| Compound | Symmetry | Case | Method | Result |
|---|---|---|---|---|
| Zr2Si3 | Pmmn | (112) face | r²SCAN | E_vac − E_F 4.20 eV |
| InSe | Pnnm | temperature: 300 | derived from AMSET without the carriers' screening of phonons (r²SCAN's bands fitted to HSE06's, with spin-orbit coupling), and from the phonons' Boltzmann equation (r²SCAN+rVV10) | n-type zT_max at 600 K with κ_lat extrapolated from 300 K 0.3 |